DFT-r2SCAN predicts that Am [Fm-3m] has a CIE L* of 80, a redness (a*) of -1, a colour coordinate b* of 1 and a metric chroma C*ab of 1. r2SCAN+rVV10 predicts that 3R-CNb₂S₂ has a CIE L* of 65, a redness (a*) of -3, a colour coordinate b* of -6 and a metric chroma C*ab of 6. DFT-r2SCAN predicts that rhombohedral Sr-Cu-Au-Zn compound SrCuAu₄Zn₂ [#166] has a CIE L* of 89, a redness (a*) of 0.00, a colour coordinate b* of 6 and a metric chroma C*ab of 6. DFT-r2SCAN predicts that hexagonal barium zinc tin silicide Ba₂Zn₂SnSi [#187] has a CIE L* of 68, a redness (a*) of 8, a colour coordinate b* of 1 and a metric chroma C*ab of 8. DFT-r2SCAN predicts that hexagonal La-Ru compound LaRu₂ [#194] has a CIE L* of 83, a redness (a*) of 2, a colour coordinate b* of 2 and a metric chroma C*ab of 3. DFT-r2SCAN predicts that Sc3Te2S2 [C2/m] has a CIE L* of 62, a redness (a*) of -1, a colour coordinate b* of -1 and a metric chroma C*ab of 1. DFT-r2SCAN predicts that YIrPdIn [F-43m] has a CIE L* of 72, a redness (a*) of 6, a colour coordinate b* of 1 and a metric chroma C*ab of 6. DFT-r2SCAN predicts that cubic Co-Pd-Cu compound CoPd₆Cu [#225] has a CIE L* of 86, a redness (a*) of 2, a colour coordinate b* of 3 and a metric chroma C*ab of 4. DFT-r2SCAN predicts that tetragonal AsSe₃Y₄ [#139] has a CIE L* of 50, a redness (a*) of 45, a colour coordinate b* of 12 and a metric chroma C*ab of 47. DFT-r2SCAN predicts that tetragonal Sr-Pt-Zn-Al compound Sr₂PtZn₃Al₄ [#115] has a CIE L* of 80, a redness (a*) of 3, a colour coordinate b* of 3 and a metric chroma C*ab of 4. DFT-r2SCAN gives orthorhombic Y-Sc-Pd-Au compound YScPdAu [#38] a CIE L* of 77, a redness (a*) of 0.00, a colour coordinate b* of 9 and a metric chroma C*ab of 9. DFT-r2SCAN predicts that monoclinic Cu-Ag-Ga compound Cu₃Ag₂Ga₈ [#10] has a CIE L* of 90, a redness (a*) of 0.00, a colour coordinate b* of 0.00 and a metric chroma C*ab of 0.00. DFT-r2SCAN gives orthorhombic LiPb₂S₄Sb [#74] a CIE L* of 75, a redness (a*) of -3, a colour coordinate b* of 2 and a metric chroma C*ab of 4. DFT-r2SCAN predicts that trigonal vanadium nickel phosphide VNi₂P₂ [#164] has a CIE L* of 76, a redness (a*) of 1, a colour coordinate b* of 2 and a metric chroma C*ab of 2. DFT-r2SCAN predicts that orthorhombic hafnium niobium boride Hf₃NbB₄ [#38] has a CIE L* of 74, a redness (a*) of 0.00, a colour coordinate b* of 7 and a metric chroma C*ab of 7. DFT-r2SCAN gives tetragonal Au-In-Al compound Au₂In₃Al [#115] a CIE L* of 82, a redness (a*) of -4, a colour coordinate b* of -12 and a metric chroma C*ab of 13. DFT-r2SCAN predicts that tetragonal B₂GeRu₅Zr₂ [#127] has a CIE L* of 75, a redness (a*) of 0.00, a colour coordinate b* of -1 and a metric chroma C*ab of 1. DFT-r2SCAN gives orthorhombic Rh-Pt-In compound RhPt₅In₂ [#55] a CIE L* of 85, a redness (a*) of -3, a colour coordinate b* of 6 and a metric chroma C*ab of 7. DFT-r2SCAN gives tetragonal strontium gold germanide SrAu₄Ge₃ [#123] a CIE L* of 79, a redness (a*) of 1, a colour coordinate b* of 1 and a metric chroma C*ab of 2. DFT-r2SCAN gives monoclinic Mg-Ag-Au compound MgAg₂Au₂ [#12] a CIE L* of 91, a redness (a*) of 0.00, a colour coordinate b* of 15 and a metric chroma C*ab of 15. DFT-r2SCAN predicts that monoclinic Mg-Nb-Pd compound MgNbPd₄ [#12] has a CIE L* of 80, a redness (a*) of 1, a colour coordinate b* of -2 and a metric chroma C*ab of 3. DFT-r2SCAN gives orthorhombic Rh-Pt-Zn-Ga compound RhPtZnGa [#47] a CIE L* of 78, a redness (a*) of 0.00, a colour coordinate b* of 7 and a metric chroma C*ab of 7. r2SCAN+rVV10 gives orthorhombic Ba-Au-Zn compound Ba₆Au₂Zn [#69] a CIE L* of 76, a redness (a*) of 0.00, a colour coordinate b* of 10 and a metric chroma C*ab of 10. DFT-r2SCAN gives monoclinic Y-Ni-Sn compound Y₂NiSn₃ [#8] a CIE L* of 78, a redness (a*) of 0.00, a colour coordinate b* of 2 and a metric chroma C*ab of 2.